harmonic transition-state theory on rev-vdW-DF2 run on cleavage of CH3CH2OH* into CH3CHOH* and H* on the (111) face of rhodium predosed with 2.5 Me-amd per square nanometre, 1.57 nm² cell, Me-amd: N,N'-dimethylacetamidinate (remark: this method missed its lab check on clean surfaces' barriers) finished: log10 of the forward rate constant in s⁻¹ at 200 °C = 5.4, log10 of the forward rate constant in s⁻¹ at 300 °C = 6.6, log10 of the forward rate constant in s⁻¹ at 400 °C = 7.5, log10 of the reverse rate coefficient in s⁻¹ per surface site at 300 °C, for unit coverages of the reacting species = 6.8
harmonic transition-state theory on rev-vdW-DF2 run on Ir(hfac)(CO)2* → Ir(CF3C(O)CC(CF3)O)(CO)2* + H* step on an iridium(111) surface precovered with 5.0 oxygen atoms per nm², 1.61 nm² cell, hfac: hexafluoroacetylacetonate (remark: this method missed its lab check on clean surfaces' barriers; the barrier may be far too high, as the path may not begin at the reactant's lowest pose; may be too fast, as any rise to the separated fragments isn't counted) finished: log10 of the forward rate constant in s⁻¹ at 200 °C = 0.7, log10 of the forward rate constant in s⁻¹ at 300 °C = 2.8, log10 of the forward rate constant in s⁻¹ at 400 °C = 4.3, log10(sr) at 300 °C, with sr the reactive sticking coefficient without blocking by the layer = 0.0